Calculated properties

Compound	Symmetry	Case	Functional	Remark	Result
C	Fd-3m	Be on C's site next to interstitial C, charge -1, spin 1/2, about C1 symmetry	PBEsol on HSE06 geometries	this charge is never the stable one	net spin on all the Be atoms 0.01 electrons; net spin on all the C atoms 0.99 electrons
gallium nitride (GaN)	-	iron-for-gallium substitution adjacent to a beryllium-for-gallium substitution, spin-5/2 center with charge -1 and roughly C1 symmetry	DD-PBE0 on HSE06 geometries	-	net spin on all the Be atoms 0.01 electrons; net spin on all the Fe atoms 4.07 electrons; net spin on all the Ga atoms 0.11 electrons; net spin on all the N atoms 0.81 electrons
4H-silicon carbide	-	oxygen interstitial defect adjacent to a beryllium-for-silicon substitution, 4H polytype, quasi-cubic silicon site, -1 charge state, spin-1/2, approximately Cs symmetry	r²SCAN on HSE06 geometries	-	net spin on all the Be atoms 0.00 electrons; net spin on all the C atoms 0.85 electrons; net spin on all the O atoms 0.08 electrons; net spin on all the Si atoms 0.07 electrons